Calculated properties

* NbNiPt [Pma2]: DFT (LDA) density of states within about 0.4 eV of the Fermi level 1.252 states/eV per atom, largest spin moment on one atom 0.000 μB
* Sc6PBi5 [C2/m]: DFT-PBEsol density of states within about 0.4 eV of the Fermi level 0.296 states/eV per atom
* Pd2CoNiSb8 [P-1]: DFT-r2SCAN density of states within about 0.4 eV of the Fermi level 0.421 states/eV per atom
* KLa2MnO5 [Immm], ↑↑ spin arrangement: SOGGA density of states within about 0.4 eV of the Fermi level 0.193 states/eV per atom, spin polarisation near the Fermi level 84.81 %, largest spin moment on one atom 3.576 μB